Computed values

[r2SCAN meta-GGA] Na2FeGeS4 (C2), uud spin arrangement: highest spin magnetic moment among all atomic sites = 3.250 Bohr magnetons, total energy with respect to the ferromagnetically initialised state = 3.309 meV per Fe atom
[optB88-vdW] CsLuZnF6 (P312): Voigt–Reuss–Hill shear modulus = 13.04 GPa, Young's modulus (Voigt–Reuss–Hill average) = 35.11 GPa, elastic tensor component C11 = 75.11 GPa, elastic tensor component C12 = 46.52 GPa, elastic tensor component C13 = 26.90 GPa
[r2SCAN meta-GGA] Sc2FeTl4Sn2 (I4/mmm), in the unit cell of Sc2FeAl4Sn2: N(E) within ~0.2 eV of EF = 0.378 states/eV per atom, elastic tensor component C11 = 242.8 GPa, elastic tensor component C12 = 113.1 GPa, elastic tensor component C13 = 150.0 GPa, elastic tensor component C33 = 298.1 GPa, elastic tensor component C44 = -83.34 GPa
[rMGGAC] Ag2GeS3 (Cc): conduction-band effective mass = 0.21 m_e